First-principles data

LAK on r2SCAN geometries gives an In atom (bonded to 6 O; to 5 O without the defect; 3.92 Å from the defect) at an O vacancy (charge +2; the missing O was bonded to 2 Ga and 1 Zn; nearest metals Ga at 2.1 Å, Zn at 2.2 Å, Ga at 2.6 Å, Zn at 3.0 Å and In at 3.2 Å) in amorphous form of InGaZnO<sub>4</sub> (remark: such values missed their lab check, which had only other elements; a learned potential made the glass) a quadrupole coupling C_Q of ¹¹⁵In of 148 MHz.